Within PBEsol, the orthorhombic CoGe₂Hf₃(100) surface [Pnma, #62] (15.8 Å slab) is found to have a computed energy gap of 0.00 eV.
Within HSE06, cubic AlMoO₆Sr₂ [Fm3̄m, #225] is found to have a max. atomic spin moment ms of 0.817 μB.